First-principles data

Sr4Bi2O (I4/mmm), electrons by r2SCAN + spin-orbit coupling (remark: The undoped crystal's own electrons and holes change the coefficient by 10 μV/K or more up to 10¹⁸ per cm³ at 900 K, and the second set's often at heavier doping and lower temperature too. Those values hang on the gap, and on giving electrons and holes the same relaxation time. r2SCAN usually makes a gap too narrow. HSE06 gives these bands a gap of 0.86 eV) -> peak relaxation-time-normalized power factor at 300 K with S at least 100 μV K⁻¹ in absolute value 2.5 ×10¹⁰ W/(m K² s), peak relaxation-time-normalized power factor at 600 K with S at least 100 μV K⁻¹ in absolute value 7.7 ×10¹⁰ W/(m K² s), peak relaxation-time-normalized power factor at 900 K with S at least 100 μV K⁻¹ in absolute value 22 ×10¹⁰ W/(m K² s)
YCrSeO₆ (P-31c, #163) by HSE06 -> electronic dielectric constant 3.93, refraction index 1.98, birefringence magnitude 0.168, R (below Eg) 0.109, electronic polarizability 12.2 Å³ per formula unit
rock-salt HfC (Fm-3m) by PBEsol + spin-orbit coupling -> temperature coefficient of resistance (TCR) at 300 K 0.51 % per K, volume resistivity at 77 K 1.1 μΩ·cm, resistivity of a 8 nm nanowire along the most favorable of the three axes at 300 K 45 μΩ·cm, current-weighted electron mean free path at 300 K 25 nm, Drude scattering time τ at 300 K 30 fs, electronic thermal conductivity from the Wiedemann–Franz law at 300 K 48 W m-1 K-1
bismuth telluroiodide (P3m1, #156), free carriers (electrons) by HSE06 + spin-orbit coupling -> thermoelectric power at 600 K and a carrier density of 1e+18 cm⁻³ -353 μV/K, thermoelectric power at 600 K and a carrier density of 1e+19 cm⁻³ -235 μV/K, thermoelectric power at 600 K and a carrier density of 1e+20 cm⁻³ -97 μV/K
Gd₃(BO₃)S₃ (P-1, #2) by r2SCAN and PBEsol -> electronic dielectric constant 6.49, ionic dielectric constant 10.2, refraction index 2.55, birefringence magnitude 0.088, R (below Eg) 0.190, electronic polarizability 26.2 Å³ per formula unit
MgBeSi2P4 (I-4) by r2SCAN (remark: signs depend on the cell's orientation) -> linear electrooptic coefficient r63 (electronic only) 2.01 pm/V, linear electrooptic coefficient r41 (electronic only) 1.94 pm/V, linear electrooptic coefficient r13 (electronic only) -0.37 pm/V, linear electrooptic coefficient r51 (electronic only) -0.36 pm/V
GeAsP (P2₁, #4), at 600 kelvin by r2SCAN+rVV10 -> 50% quantile of the κL-weighted phonon frequency distribution for a 100 nm grain size 56 cm-1, 90% quantile of the κL-weighted phonon frequency distribution for a 100 nm grain size 120 cm-1
MgZnS₂ (P3m1, #156), at 300 kelvin by r2SCAN -> lattice thermal conductivity along the a axis within a single 100 nm grain 9.3 W m-1 K-1, b-axis lattice thermal conductivity of a single 100 nm grain 9.3 W m-1 K-1, κL ∥ c (within one 100 nm grain) 6.2 W m-1 K-1
W₂MoS₆ (P-6m2, #187) by HSE06 -> electronic dielectric constant 10.1, refraction index 3.18, birefringence magnitude 1.428, R (below Eg) 0.272, electronic polarizability 30.2 Å³ per formula unit
Cd2Ru2O7 (Fd-3m) by r2SCAN -> vibrational Helmholtz free energy at 50 K 61 meV atom⁻¹, vibrational Helmholtz free energy at 100 K 59 meV atom⁻¹, vibrational Helmholtz free energy at 200 K 48 meV atom⁻¹, vibrational Helmholtz free energy at 298 K 29 meV atom⁻¹, vibrational Helmholtz free energy at 600 K -65 meV atom⁻¹, vibrational Helmholtz free energy at 1000 K -246 meV atom⁻¹
Sr₃MgPtO₆ (R-3c, #167) by r2SCAN -> root-mean-square displacement of oxygen along the c axis at 298 K 0.080 Å, u_rms of O perpendicular to c at 298 K 0.083 Å
YAgSn2Se4 (P2/m) by r2SCAN+rVV10 (remark: has imaginary modes; without LO-TO splitting) -> maximum zone-center phonon frequency (no LO-TO splitting) 180 cm-1
aluminum titanate (Cmc2₁, #36), at 300 kelvin by r2SCAN -> lattice thermal conductivity along the a axis within a single 100 nm grain 3.8 W m-1 K-1, b-axis lattice thermal conductivity of a single 100 nm grain 3.7 W m-1 K-1, κL ∥ c (within one 100 nm grain) 4.2 W m-1 K-1
KAu(IO₃)₄ (P1, #1) by r2SCAN -> vibrational Helmholtz free energy at 50 K 61 meV atom⁻¹, vibrational Helmholtz free energy at 100 K 58 meV atom⁻¹, vibrational Helmholtz free energy at 200 K 44 meV atom⁻¹, vibrational Helmholtz free energy at 298 K 21 meV atom⁻¹, vibrational Helmholtz free energy at 600 K -84 meV atom⁻¹, vibrational Helmholtz free energy at 1000 K -279 meV atom⁻¹
Zr2NiRuBi2 (I-42d), at 300 K by r2SCAN -> median phonon MFP for thermal transport 73 nm, median group velocity vg of the heat carriers 2.3 km s⁻¹, median lifetime of the phonons responsible for heat conduction 31 ps
potassium metatitanate (Cmcm, #63), free carriers (electrons) by r2SCAN + spin-orbit coupling -> peak thermoelectric power factor per relaxation time at 300 K 8.1 ×10¹⁰ W/(m K² s), peak thermoelectric power factor per relaxation time at 600 K 17 ×10¹⁰ W/(m K² s), peak thermoelectric power factor per relaxation time at 900 K 20 ×10¹⁰ W/(m K² s)